DFT results

According to RPBE on r2SCAN geometries, ruthenium in an interstitial position in iridium oxide (IrO2) [P42/mnm] (remark: not checked against measurements) has an impurity formation energy of Ru with μ_Ru = E_bulk(Ru) of 4.76 eV.

According to r²SCAN, H trapped at a vacancy of C in zirconium carbide (ZrC) [Fm-3m] (H next to 6 Zr, including the vacancy's formation, H taken from H2 gas, removed C referred to the pure element) (remark: not checked against measurements) has a solution energy without ZPE correction of 0.03 eV and a solution energy E_sol including zero-point energy of 0.04 eV.

According to r2SCAN+rVV10, one NO molecule in densified a-SiO2 (at one cell's lowest site, centred 2.85 Å from the nearest atom of the undisturbed glass, closest contact N to O 2.70 Å) (remark: not checked against measurements; the glass is a bond-switching model; the search can miss sites where the gas takes an electron or reacts) has a ΔE_sol (free gas → dissolved state, negative if exothermic) of -0.31 eV and a ZPE term in the dissolution energy of 0.03 eV.

According to PBE0-D3(BJ) on r2SCAN+rVV10 geometries, one Ar atom in organosilicate glass (SiCOH) with 25% of the bridging O atoms replaced by CH2 (Si32C16O48H32 supercell) (at one cell's lowest site, centred 2.75 Å from the nearest atom of the undisturbed glass, closest contact Ar to H 2.85 Å) (remark: not checked against measurements; the glass is a bond-switching model) has a ΔE_sol (free gas → dissolved state, negative if exothermic) of -0.22 eV.

At the HSE06 on r2SCAN geometries level, Co_i in amorphous HfO2 (charge +1, Fermi level at mid-gap, mean over cells' lowest sites) (remark: not checked against measurements; a learned potential made the glass) shows a dissolution energy with respect to a free Co atom of -2.91 eV.

According to RPBE on r2SCAN geometries, nickel on the silicon site in tungsten disilicide (WSi2) [I4/mmm] (remark: not checked against measurements; may not be converged with the cell's size) has a solution energy of Ni relative to bulk Ni and bulk Si of 0.96 eV.

At the r²SCAN level, Cu_i in amorphous Nb2O5 (charge +1, Fermi level at mid-gap, mean over cells' lowest sites) (remark: not checked against measurements; a learned potential made the glass; the glass settled further in some cells) shows a solution energy with bulk copper as the reference state of -0.23 eV and a dissolution energy with respect to a free Cu atom of -4.13 eV.

According to PBEsol on r2SCAN geometries, manganese on the carbon site in tungsten carbide (WC) [P-6m2] (remark: not checked against measurements) has a Mn impurity formation energy, referenced to bulk Mn and diamond of 5.27 eV.

At the optB86b-vdW on r2SCAN geometries level, nickel on the carbon site in tantalum carbide (TaC) [Fm-3m] (rich limits set by the pure elements or spontaneous vacancies, ignoring other compounds) (remark: not checked against measurements) shows a dissolution energy of Ni from bulk Ni (Ta-rich) of 1.72 eV and a dissolution energy of Ni from bulk Ni (C-rich) of 2.31 eV.

At the RPBE on rescaled r2SCAN geometries level, C trapped at a vacancy in copper (Cu) [Fm-3m] (C next to 5 Cu, including the vacancy's formation, C taken from CH4 with release of H2) (remark: not checked against measurements) shows a solution energy without ZPE correction of 4.91 eV and a solution energy E_sol with r²SCAN ZPE of 4.35 eV.

At the PBEsol on r2SCAN geometries level, ruthenium on the aluminum site in copper dialuminide (CuAl2) [I4/mcm] (rich limits set by the pure elements or spontaneous vacancies, ignoring other compounds) (remark: not checked against measurements) shows a dissolution energy of Ru from bulk Ru (Cu-rich) of -0.01 eV and a dissolution energy of Ru from bulk Ru (Al-rich) of 0.25 eV.

According to RPBE on r2SCAN geometries, Rh_i in amorphous Pd80Si20 (relaxed from the largest voids, mean over sites) (remark: not checked against measurements; a learned potential made the glass) has a solution energy with bulk rhodium as the reference state of 0.61 eV and a transition-state solution energy for the easiest hop, relative to bulk rhodium of 1.45 eV.

According to r²SCAN, Na on Ni's site in NiAl [Pm-3m] (remark: not checked against measurements) has a solution energy of Na relative to bulk Na and bulk Ni of 3.39 eV.

At the r²SCAN level, interstitial N in AuAl2 [Fm-3m] (most stable site, N next to 4 Al and 1 Au, N taken from NH3 with release of H2) (remark: not checked against measurements) shows a solution energy without ZPE correction of 2.35 eV and a solution energy E_sol including zero-point energy of 1.91 eV.

According to RPBE on r2SCAN geometries, tungsten on the titanium site in RuTi [Pm-3m] (rich limits set by the pure elements or spontaneous vacancies, ignoring other compounds) (remark: not checked against measurements) has a dissolution energy of W from bulk W (Ru-rich) of 0.23 eV and a dissolution energy of W from bulk W (Ti-rich) of 1.71 eV.

At the HSE06 on r2SCAN geometries level, K_i in amorphous La2Si2O7 (charge +1, Fermi level at mid-gap, mean over cells' lowest sites) (remark: not checked against measurements; a learned potential made the glass) shows a dissolution energy with respect to a free K atom of -2.31 eV.